r2SCAN ΔSCF gives an In atom (neighbours O at 2.09, 2.11, 2.13 and 2.14 Å; nearest metal Zn at 3.11 Å; 2.34 Å from the defect) at an O vacancy (charge +2; the missing O was bonded to 1 In, 1 Ga and 1 Zn; nearest metals In at 2.3 Å, Zn at 2.7 Å, Zn at 2.7 Å, Ga at 3.2 Å and Ga at 3.4 Å) in amorphous oxide with a metal composition of In:Ga:Zn = 4:2:3 (remark: not checked against measurements; a learned potential made the glass; includes a lasting rearrangement of the glass; without the cell's charged background, about 0.2 eV higher per unit of positive charge) an In 3d core-level binding energy shift relative to the In average in the defect-free film of 0.66 eV.
HSE06-D3(BJ) on r2SCAN+rVV10 geometries predicts that a bilayer of BiTeCl (Te-Bi-Cl from the bottom) in AbC AbC stacking (stacking sequence read from the bottom up, capital letters denote anions) (remark: not checked against measurements) has an electrostatic potential step Δφ across the slab (vacuum above minus below) of -2081.3 mV.
HSE06 on r2SCAN geometries predicts that cubic BN (F-43m) with Mg on 3.12% of the B sites (2.7×10²¹ cm⁻³) (periodic array of neutral dopants, at the undoped r2SCAN lattice, no spin-orbit coupling) (remark: not checked against measurements; its carriers are neither clearly free nor bound; the valence band edge is ill-defined) has a calculated average position of the spin-minority impurity-derived gap band with respect to the valence band top of 0.33 eV, a calculated lower edge of the minority-spin impurity band in the gap relative to the VBM of 0.24 eV, a calculated minority-spin in-gap impurity band maximum above the valence band edge of 0.52 eV, an in-gap impurity band (IB) occupancy for minority spin of 52 %, a projection of the spin-down (minority) in-gap impurity band onto the Mg atom of 5 % and a projection of the spin-down (minority) in-gap impurity band onto the atoms adjacent to Mg of 42 %.
r²SCAN predicts that an O atom (bonded to 4 In; 3.48 Å from the defect) at interstitial H (charge -1; as H on metal; nearest metals In at 1.8 Å, In at 2.3 Å, In at 2.4 Å, In at 3.6 Å and In at 3.7 Å) in amorphous indium-zinc oxide (5:1 In:Zn) (remark: not checked against measurements; a learned potential made the glass; usually not the lowest form at this charge; includes a lasting rearrangement of the glass; without the cell's charged background, about 0.2 eV higher per unit of positive charge; with the core hole its sign may differ) has an initial-state O 1s binding energy relative to the average for oxygen in the defect-free film of 0.11 eV and a defect-induced initial-state shift in the O 1s binding energy of the same atom of 0.20 eV.
ωB97X-D3(BJ) predicts that the gas-phase protolysis WO(NH2)2Cl2 + NH3 → WO(NH2)3Cl + HCl has a first reactant's reacting W–Cl bond length of 2.44 angstrom, a W-Cl Mayer BO (reacting bond, reactant 1) of 0.80, a W Hirshfeld charge (first reactant) of 0.72 e, a H–N interatomic distance for the bond undergoing reaction in the second reactant of 1.01 angstrom and a H–N Mayer bond order in the second reactant (reacting bond) of 1.00.
ωB97M-V/SMD//B3LYP-D4 predicts that the second transition state in the aqueous cleavage of the Si-O bond of Si(CH3)2(OH)-OSi(OH)3 (a cluster model of a low-k organosilicate) by F⁻ with NH4⁺ (3 further explicit waters, etchant at 1 mol/L, its parts already together, associative path; at this point: Si-O breaks and H transfer) has a Si-O Wiberg bond order (bond to the leaving group) of 0.18, an IAO partial charge of the central Si of 1.74 e and an intrinsic atomic orbital (IAO) charge of the departing oxygen of -1.05 e.
r2SCAN ΔSCF on r2SCAN+rVV10 geometries gives a Hf atom (in C13H17HfO; bonded to O and 10 C, and to O of the surface) of reacted Hf(MeCp)2Me(OMe) (split into C13H17HfO (on Mo and O) and CH3 (on Mo)) on 0.5 ML O(3-fold hollow)/Mo(110)-(2×1) (adsorbate coverage of 0.55 per nm²) (remark: its lab check passed, but had no case like this; its calibration, in a metal, may not carry over; other products may be lower; less sure for a transition metal in a compound) a Hf 4f7/2 core-level binding energy (CLBE, Fermi-level reference, aligned to one measured peak) of 16.22 eV.
binary-encounter-Bethe (BEB) theory on Hartree-Fock orbitals with an ωB97M-V threshold predicts that gaseous SiCl(NHMe) (name: chloro(methylamido)silicon) (remark: this method missed its lab check) has a maximum total electron-impact ionization cross section of 11.3 Å².
r2SCAN with semicore states predicts that an In atom (bonded to 6 O at 2.08 to 2.61 Å) in amorphous In-Zn oxide (In:Zn = 1:2) (defect-free, quenched sample 3) (remark: such values missed their lab check, which had only other elements; a learned potential made the glass; the sign means little, as η is near 1) has a nuclear quadrupole interaction constant C_Q(¹¹⁵In) of 145 MHz.
GGA-PBEsol predicts that NaCl-type MgO supercell (16 f.u.) with 2 Ga and 2 Li substituting for Mg (zero-stress geometry in P4/mmm, lowest-energy atomic arrangement found, axes chosen so that a_pc ≤ b_pc ≤ c_pc) (remark: the same calculation in r2SCAN+rVV10 missed its lab check) has a soft-mode frequency along the a axis of 168 1/cm, a soft TO mode frequency for E ∥ b of 268 1/cm, a frequency of the c-polarised soft phonon of 268 1/cm, a soft-mode share of the a-axis lattice permittivity of 0.27, a ratio of the soft-mode dielectric strength to the ionic permittivity along b of 0.12 and a soft-mode dielectric strength normalised to the sum over all polar phonons (E ∥ c) of 0.12.
harmonic transition-state theory on r2SCAN+rVV10//rev-vdW-DF2 gives the reaction N2H4* → 2 NH2* on Rh(111) precovered with 2.5 Me-amd per nm² (1.57 nm² cell, Me-amd: N,N'-dimethylacetamidinate) (remark: the same calculation in rev-vdW-DF2 missed its lab check on clean surfaces' barriers; any barrier to entering the layer is left out; the slab's lower magnetic state isn't used) a base-10 logarithm of the reaction probability per incident gas molecule at 300 °C, if not blocked by the layer of 0.0.
rev-vdW-DF2//r2SCAN+rVV10 predicts that the reaction (O)2Zr(NEtMe)2* + H2O → (O)2Zr(NEtMe)(OH)* + HNEtMe (co-reactant's ligand exchange; following O-H* + Zr(NEtMe)4 → O-Zr(NEtMe)3* + HNEtMe and then O-H* + O-Zr(NEtMe)3* → (O)2Zr(NEtMe)2* + HNEtMe; the grafted Zr is bonded to four O of the surface) on hydroxylated m-ZrO₂(1̄11) (4.5 bridging OH nm⁻²) (cell cross-section 1.33 nm² parallel to the surface) (remark: not checked against measurements; the reference surface relaxed to a lower form) has a reaction energy from separated reactants to separated products, best site found of -0.60 eV.
transition-state theory with Eckart tunneling on PW6B95-D3(BJ)//ωB97X-D3(BJ) gives the gas-phase silylation NbBr5 + Si2Cl6 → Nb(SiCl3)Br4 + SiBrCl3 (remark: not checked against measurements) a common logarithm of the high-pressure limiting rate coefficient in cm³ molecule⁻¹ s⁻¹ at 100 °C of -37.8, a common logarithm of the high-pressure limiting rate coefficient in cm³ molecule⁻¹ s⁻¹ at 200 °C of -33.2, a common logarithm of the high-pressure limiting rate coefficient in cm³ molecule⁻¹ s⁻¹ at 300 °C of -30.2 and a common logarithm of the high-pressure limiting rate coefficient in cm³ molecule⁻¹ s⁻¹ at 400 °C of -28.1.
r2SCAN+rVV10 on rev-vdW-DF2 geometries gives an ordered monolayer of the thiol C6H6S (R-SH → RS* + ½ H2, R = phenyl) on uncoated RuAl(110) substrate (molecular coverage 3.19 nm⁻², 2 per periodic cell) (remark: this kind of calculation missed its lab check; r2SCAN+rVV10's magnetism here may be an artefact; such changes were mostly too negative; a ring has leant over, and binds through its carbons) a work function shift ΔΦ on coating of -1.30 eV.
r2SCAN+rVV10 gives the etch step Br2(g) → Br (on 1 O) + Br (on 1 Ti) (Br2 breaking its Br-Br bond) on SrTiO₃(001) (tetragonal phase, TiO₂ termination, no adsorbates) (simulation cell with a 1.21 nm² cross-section parallel to the surface) (remark: not checked against measurements) an adsorption energy before reaction (negative if bound) of -0.79 eV and a reaction energy relative to the separated reactants of -0.85 eV.
r2SCAN ΔSCF on r2SCAN+rVV10 geometries predicts that a surface O atom (bonded to Si, and to Si of the adsorbate; level with the adsorbate-free surface's top heavy atom) beside the adsorbed product of the step O-H* + SiH3(NiPr2) → O-SiH3* + HNiPr2 on Si₀.₅Ge₀.₅(100) passivated with OH on the Si end and H on the Ge end of every dimer, switching sides from one dimer to the next in the row (adsorbate coverage of 0.82 per nm²) (remark: its lab check passed, but had no case like this; one random arrangement of the alloy; the product may have lower forms) has an O 1s core ionization energy (relative to the vacuum level of the surface with no adsorbate, calibrated using one experimental peak) of 536.10 eV.
harmonic transition-state theory on RPBE//rev-vdW-DF2 gives the reaction CH3OH* → CH3O* + H* on Ru(10-15) precovered with 8.9 O per nm² (1.35 nm² cell) (remark: the layer rearranges into a higher form than its reference, and a lower one may exist; the search may have missed a lower arrangement of the layer; any barrier to entering the layer is left out) a base-10 logarithm of the reaction probability per incident gas molecule at 300 °C, if not blocked by the layer of -11.6.
GGA-PBEsol predicts that the band of the rock of CH3 bonded to Si (mixed with the Si-O stretch of OH bonded to Si; the highest in wavenumber of 3 such; 3 modes per cell) at the reacting site after the step O-H* + SiMe3(NMe2) → O-SiMe3* + HNMe2 on (0001)-oriented SiC (4H polytype) with one OH bonded to each uppermost silicon atom (cell covering 1.0 square nanometres) (remark: an idealized termination; the product may have lower forms) has a mean harmonic wavenumber weighted by IR intensity of 819 1/cm.
r2SCAN on HSE06 geometries gives the Zn_Al-V_N complex in AlN (charge -1, spin 1/2, about Cs symmetry, nucleus: N with 4 Al at 1.88 to 1.90 Å, 3.72 Å from the atom with the most spin, mean of 2 alike) an e²Qq/h (¹⁴N) of -0.20 MHz and a N↑ − N↓ in the atom's Voronoi cell of 0.032 electrons.
ωB97X-D3(BJ) predicts that the transition state of the gas-phase oxidative addition Ru(cod)(CO)2 + SiH2Cl2 → RuH(SiHCl2)(cod)(CO)2 (singlet path; cod: 1,5-cyclooctadiene) has an unsigned imaginary frequency ν_i of 145 1/cm and a Hirshfeld fragment charge (first reactant) of 0.05 e.
GGA-PBEsol predicts that the band of the O-H stretch of hydrogen-bonded OH bonded to Si (the lower in wavenumber of 2 such; one mode per cell) at the reacting site after the step O-Ru(EtCp)* + N2H4 → O-Ru(NHNH2)* + EtCpH (earlier: Ru(EtCp)(dmpd) binds at O-H and loses dmpd as Hdmpd; dmpd = 2,4-dimethylpentadienyl) on α-cristobalite SiO2(101) with 4.9 single silanols per nm² (1.6 nm² cell) (remark: the product may have lower forms) has a mean length of the bonds involved in the stretch of 1.068 angstrom.
RPBE gives a single Pd adatom on Pt(111) (unreacted with the surface) (remark: the same calculation in r2SCAN+rVV10 missed its lab check) an adatom binding energy E_b, free-atom reference (positive = bound) of 2.68 eV.
optB86b-vdW on r2SCAN geometries gives Au migration by the vacancy mechanism in Mo2C (space group Pbcn) (on Mo's site, paired with a vacancy of Mo, axes a < c < b, rich limits set by the pure elements or spontaneous vacancies, ignoring other compounds) (remark: the same calculation in r2SCAN missed its lab check; diffusion in real samples may be far faster) an activation energy for diffusion including vacancy formation in the molybdenum-rich limit of 5.12 eV and an activation energy for diffusion including vacancy formation in the carbon-rich limit of 4.84 eV.
r2SCAN molecular dynamics gives the recoil ejection of Br from the surface of surface formed when 3.1 Br atoms per nm² are added to clean Ge(100) with p(2×2) dimer buckling (PKA: outermost Br with 1 Br–Ge bond to the surface, direction: outward normal, cell: 1.28 nm², temperature: 0 K) (remark: this method missed its lab check on differences between elements' cohesive energies) a recoil energy threshold of 3.78 eV and a ratio of the recoil energy threshold to the removal energy with atoms held fixed of 1.17.
r2SCAN on r2SCAN+rVV10 geometries predicts that a surface O atom (bonded to H and 2 Ga; donating an H bond to Cl; 0.9 Å above the adsorbate-free surface's top heavy atom) beside reacted HCl (split into Cl (on Ga) and H (on O)) on bare (010) β-Ga₂O₃ (adsorbate coverage of 0.73 per nm²) (remark: the surface is metastable, as it has a lower form; other products may be lower) has a net Bader charge of the oxygen atom in the ground state of -1.29 e and a QTAIM charge of O in the presence of the core hole, including the hole's charge of -0.83 e.
rev-vdW-DF2 predicts that subsurface interstitial F under the Al/Ir-terminated IrAl(110) surface (the most weakly bound atom of an adsorbed layer of 5.9 F atoms/nm² (3 per cell), with the others left on the surface, most stable site up to 2.15 Å deep) (remark: a whole plane shifted sideways, so it may depend on the slab's size) has a height h of F above the top atoms of the bare surface of -1.33 angstrom, a nearest F–Al separation of 1.85 angstrom, a nearest F–Ir separation of 2.19 angstrom, a d(F–F) to the nearest other atom of the adlayer of 5.14 angstrom and a net Bader charge of F of -0.91 e.
r2SCAN with semicore states gives a Ga atom (bonded to 4 O at 1.82 to 1.89 Å) in amorphous In-Ga oxide (In:Ga = 1:2) (defect-free, quenched sample 3) (remark: such values missed their lab check; a learned potential made the glass) a ⁷¹Ga NMR quadrupolar coupling parameter C_Q of 22.2 MHz.
r²SCAN predicts that Re_Ta in TiTaN₂ (space group I4₁/amd) (ordered phase of the alloy) (remark: not checked against measurements) has a solution energy of Re relative to bulk Re and bulk Ta of 3.05 eV.
PBEsol on HSE06 geometries predicts that Al on Ge's site next to Al on Ge's site in alpha-quartz GeO2 (space group P3121) (charge -1, spin 1/2, about C1 symmetry, nucleus: Al with 4 O at 1.72 to 1.83 Å, part of the defect, 1.83 Å from the atom with the most spin, mean of 2 alike) has a quadrupole coupling constant C_Q(²⁷Al) of 8.28 MHz and a N↑ − N↓ in the atom's Voronoi cell of -0.007 electrons.
r²SCAN gives an N vacancy in the near-interface region of Si₃N₄ on polar-face Al₀.₂₅Ga₀.₇₅N (0.8 Å into the Al0.25Ga0.75N from interface 2, the N face, (000-1), of Al0.25Ga0.75N against Si3N4, total charge +1, reaction: the N vacancy + H2 → 2 H on its cations) (remark: one path at one site in one model; the start was held apart, and is no minimum; the H2 is bound to the site; a doubtful saddle; no saddle lies above both ends; more than one step, with one saddle converged; the path dips below its end; only H's modes are counted; not checked against measurements) a ZPE correction to E_a,fwd with ordinary hydrogen (protium) of 0.000 eV, a ZPE(TS) − ZPE(initial state), D isotope of 0.000 eV, a zero-point vibrational energy correction to the reverse activation barrier, ordinary hydrogen (¹H) of -0.020 eV, a zero-point energy correction to the reverse barrier for deuterium of -0.014 eV, a ZPE correction to the reaction energy (H) of 0.020 eV and a ZPE correction to ΔE_rxn with D in place of H of 0.014 eV.
r2SCAN+rVV10 gives the reaction AlCH3(g) + NH2* → NH(AlH(CH3))* (insertion in a surface bond) at a surface In atom on otherwise H-terminated InN(0001) (H coverage of 3/4 monolayer, adjacent In-H group, surface supercell of 1.30 nm²) (remark: not checked against measurements; the surface rearranged as it relaxed) a reaction energy from separated reactants to product of -3.11 eV.
r2SCAN-D4/SMD//B3LYP-D4 gives the aqueous cleavage of the Si-O bond of Si(CH3)2(OH)-OSi(OH)3 (a cluster model of a low-k organosilicate) by F⁻ (3 further explicit waters, etchant at 1 mol/L, associative path) (remark: this method missed its lab check; no saddle was found, so a constrained structure stands in for it; in ωB97M-V/SMD it lies below a neighboring minimum, so is no barrier from that side) a ΔG_TS1 relative to the sum of the isolated reactants (Si–F bond making, T = 25 °C) of 45.8 kJ/mol.